adsorbed HCHO → adsorbed HCO + adsorbed H on Ir(111) bearing 2.5 Me-amd ligands per nm², 1.61 nm² cell, Me-amd: N,N'-dimethylacetamidinate by RPBE//rev-vdW-DF2 (remark: the clean surface's value is doubtful; the clean surface's cell may differ in width) → ΔEa,app (covered − clean), with gas-phase reference states -0.04 eV
loss of one H atom from adsorbed CH3CH2OH to the Mo(110) surface, leaving CH3CH2O* and H*, at a N(CH3)2 precoverage of 4.5 per nm², 1.12 nm² of surface per periodic cell by r2SCAN+rVV10//rev-vdW-DF2 (remark: the same calculation in rev-vdW-DF2 missed its lab check on clean surfaces' barriers; the layer rearranges into a higher form than its reference, and a lower one may exist; it binds differently on the clean surface) → ΔEa,app (covered − clean), with gas-phase reference states 0.68 eV
the reaction Rh(Me-amd)(CO)2* → Rh(CH3NC(CH3)NCH2)(CO)2* + H* on Rh(111) precovered with 23.5 B per nm², 1.57 nm² cell, Me-amd: N,N'-dimethylacetamidinate by r2SCAN+rVV10//rev-vdW-DF2 (remark: the same calculation in rev-vdW-DF2 missed its lab check on clean surfaces' barriers; the layer has a lower arrangement that the search missed; the surface itself rearranges; the search may have missed a lower arrangement of the layer; the slab's lower magnetic state isn't used; it binds differently on the clean surface; the clean surface's cell may differ in width) → ΔEa,app (covered − clean), with gas-phase reference states 0.76 eV
CH3OH(a) → CH3O(a) + H(a) on Ru(0001) precovered with 0.6 p-cymene/nm², 1.59 nm² cell, cymene: p-cymene by rev-vdW-DF2 (remark: this method missed its lab check on clean surfaces' barriers; the clean surface's cell may differ in width) → ΔEa,app (covered − clean), with gas-phase reference states 0.01 eV
reaction Co(acac)3* → Co(CH3C(O)CHC(CH2)O)(acac)2* + H* on Co/Si-terminated CoSi(100) precovered with 10.2 H per nm², 1.56 nm² cell, acac: acetylacetonate by optB88-vdW//rev-vdW-DF2 (remark: the same calculation in rev-vdW-DF2 missed its lab check on clean surfaces' barriers; it binds differently on the clean surface) → ΔEa,app (covered − clean), with gas-phase reference states 1.88 eV
reaction Ni(CH2CHCH2)(Cp)* → Ni(Cp)* + CH2CHCH2* on Ni/Si-terminated NiSi(111) precovered with 4.3 I per nm², 1.16 nm² of surface per periodic cell by r2SCAN+rVV10//rev-vdW-DF2 (remark: the same calculation in rev-vdW-DF2 missed its lab check on clean surfaces' barriers; the layer rearranges into a higher form than its reference, and a lower one may exist; the clean surface was searched harder than the layer; it binds differently on the clean surface) → ΔEa,app (covered − clean), with gas-phase reference states 1.70 eV
step Al(CH3CH(CH2)CH3)3* ⟶ Al(CH3CH(CH2)CH3)2* + CH3CH(CH2)CH3* over Al/Ni-terminated NiAl(110) bearing 6.1 × 10¹⁴ Cl atoms cm⁻², 1.64 nm² of surface per periodic cell by optB88-vdW//rev-vdW-DF2 (remark: the same calculation in rev-vdW-DF2 missed its lab check on clean surfaces' barriers; the saddle has no imaginary mode on a rigid slab; the layer rearranges into a higher form than its reference, and a lower one may exist; the search may have missed a lower arrangement of the layer; the saddle is mainly another motion than the bond's breaking; it binds differently on the clean surface) → ΔEa,app (covered − clean), with gas-phase reference states 0.28 eV